First-principles data

LaGd₂Al₃F₁₈ (Immm, No. 71) by HSE06 hybrid DFT -> calculated band gap 9.34 eV
NbO-type WN by HSE06 hybrid DFT -> calculated band gap 0.00 eV
BaMg₂S₃ (010) (Immm, No. 71), 10.3 Å film by HSEsol -> calculated band gap 3.01 eV
LaH₂Br (C2/m, No. 12) by r2SCANh -> calculated band gap 3.30 eV
Ba₂HgAsSb (P2₁/m, No. 11) by r2SCAN meta-GGA -> calculated band gap 0.47 eV
MgLa₂HfO₆ (R-3, No. 148) by HISS -> calculated band gap 7.18 eV
CsGaBiH (11-20) (P3m1, No. 156), 9.1 Å film by HSE06 hybrid DFT -> calculated band gap 1.71 eV
SrCaNI (11-20) (R-3m, No. 166), 9.6 Å film by HISS -> calculated band gap 2.09 eV
Sn3GeSSe7 (Cm), sheet, 1 layer by HISS -> calculated band gap 1.43 eV
alpha-AgVO3 (C2/c), (001) surface, 7.9 Å film by r2SCAN meta-GGA -> calculated band gap 2.07 eV
SrMnZrN3, (110) film, about 9 Å thick (on the ordered crystal's own axes) by HSE06 hybrid DFT -> calculated band gap 0.92 eV
Sr₅O₄ (100) (I4/m, No. 87), 8.2 Å film by HSE06 hybrid DFT (remark: doubtful: so small a gap may close between the k-points) -> calculated band gap 0.05 eV
Ir₂AuZn₃ (110) (P4/mmm, No. 123), 4.4 Å film by DFT (PBEsol) -> calculated band gap 0.00 eV
ordered Zn₀.₇₅Hg₀.₂₅S₀.₂₅Se₀.₂₅Te₀.₅ (Fmm2, No. 42) by HSE06 hybrid DFT -> calculated band gap 1.27 eV
CrIr5, (10-10) film, about 12 Å thick ({11-20} on the underlying hexagonal axes), with Rh for the outermost Ir by r2SCAN meta-GGA -> calculated band gap 0.00 eV
ordered Mg₀.₅Zn₀.₅Pd (P4/mmm, No. 123) by HSEsol+SOC -> calculated band gap 0.00 eV
Ba₂ZnAsSb (010) (P2₁/m, No. 11), 11.5 Å film by HSE06 hybrid DFT -> calculated band gap 1.23 eV
YNi₄GaAl₂ (10-10) (R-3m, No. 166), 4.6 Å film by HSE06 hybrid DFT -> calculated band gap 0.00 eV
RuNbO₄ (110) (I4₁md, No. 109), 7.2 Å film by HISS (remark: doubtful) -> calculated band gap 2.13 eV
Ti₆Bi₂N (0001) (P-3m1, No. 164), 19.2 Å film by HISS -> calculated band gap 0.00 eV
Zr₂AuAg (110) (P4/mmm, No. 123), 4.3 Å film by HSEsol+SOC -> calculated band gap 0.00 eV
Cr2Co3Ir3 (Fmmm) by rMGGAC -> calculated band gap 0.00 eV
Nb₄AlC₂As (11-20) (P-6m2, No. 187), 8.0 Å film by HSE12s -> calculated band gap 0.00 eV
rock salt TiN (Fm-3m, No. 225) by HSE06 hybrid DFT -> calculated band gap 0.00 eV; vs expt.: band gap = 0 eV (rock-salt (B1), a metal, no gap)
Hf₂CoAu (010) (P2₁/m, No. 11), 6.2 Å film by DFT (PBEsol) -> calculated band gap 0.00 eV
LiO₃ (010) (Imm2, No. 44), 9.9 Å film by HSE06 hybrid DFT -> calculated band gap 0.00 eV
Fe₅Co₄Pd (110) (P4/m, No. 83), 9.0 Å film by HSE06 hybrid DFT -> calculated band gap 0.00 eV
NiCu (R-3m) by HSE06 hybrid DFT -> calculated band gap 0.00 eV
NbPdSi (010) (Pnma, No. 62), 5.6 Å film by r2SCAN+D3(BJ)-ATM -> calculated band gap 0.00 eV
CrCoP (010) (Pnma, No. 62), 3.5 Å film by HSE06 hybrid DFT -> calculated band gap 0.00 eV
Mg₂Sc₂Ir₄B (101) (I4/mmm, No. 139), 4.7 Å film by HSE12s -> calculated band gap 0.00 eV
Na₂CdSiSeS₃ (Cm, No. 8) by HSEsol -> calculated band gap 3.27 eV